Task: estimate the DFT-r2SCAN result for a Ga atom (bonded to 4 O at 1.77 to 1.89 Å) in amorphous InGaZnO₄ generated with a cooling rate of 270 K/ps (defect-free, quenched sample 3) (remark: such values missed their lab check; a learned potential made the glass).
Answer: C_Q(⁷¹Ga) -23.7 MHz and electric field gradient asymmetry parameter 0.39